compound & symmetry & functional & states at the Fermi level [per eV per atom] \\
\hline
PtTbSi & Pnma, orthorhombic & r2SCAN & 0.42 \\
AgEuP & P6$_{3}$/mmc, hexagonal & r2SCAN & 0.13 \\
Ga$_{2}$Ca$_{6}$Sb & Immm, orthorhombic & r2SCAN & 0.46 \\
CrSnSeF2 & P4/mmm & r2SCAN & 0.18 \\
Cu$_{6}$PtPd & P4/mmm, tetragonal & r2SCAN & 0.38 \\
Ca3Ni4Cu2 & C2/m & r2SCAN & 0.50 \\
YNi4In & Cmmm & r2SCAN & 0.63 \\
Zr4SnC2Te & P-6m2 & r2SCAN & 0.33 \\
Hf$_{6}$N$_{5}$ & C2/m, monoclinic & r2SCAN & 0.33 \\
MnW$_{4}$ & I4/m, tetragonal & r2SCAN & 0.87 \\
PdZrAs & P$\bar{6}$2m, hexagonal & r2SCAN & 0.67 \\
In$_{9}$Pd$_{2}$Ca$_{3}$ & Immm, orthorhombic & r2SCAN & 0.28 \\
CoHf$_{2}$Sb & P2$_{1}$/m, monoclinic & r2SCAN & 0.50 \\
IrW$_{3}$B$_{3}$ & Cmcm, orthorhombic & r2SCAN & 0.47 \\
Ir4PtGa5 & P4/mmm & r2SCAN & 0.22 \\
Sn$_{3}$Y$_{10}$As$_{3}$ & P$\bar{6}$2m, hexagonal & r2SCAN & 0.57 \\
Pt$_{8}$Cr$_{2}$Nb & Immm, orthorhombic & r2SCAN & 0.43 \\
Ga$_{3}$MgEu & I$\bar{4}$m2, tetragonal & r2SCAN & 0.32 \\
Ga$_{2}$In$_{3}$Co$_{2}$Zr$_{4}$ & P2/m, monoclinic & r2SCAN & 0.37 \\
InHfMg & P6$_{3}$/mmc, hexagonal & r2SCAN & 0.30 \\
Sr$_{2}$GeSbAs & P2$_{1}$/m, monoclinic & r2SCAN+rVV10 & 0.12 \\
SnTl$_{5}$Ca$_{6}$ & Cmmm, orthorhombic & r2SCAN & 0.46 \\
Ga$_{3}$Zn$_{9}$W$_{2}$ & P$\bar{3}$m1, trigonal & r2SCAN & 0.23 \\
BiAg$_{2}$GeS$_{4}$ & Pmn2$_{1}$, orthorhombic & r2SCAN+rVV10 & 0.17 \\